First-principles data

## Pt₃S₄Te₂ in #12
rVV10 results
formation energy per atom: -0.4 eV per atom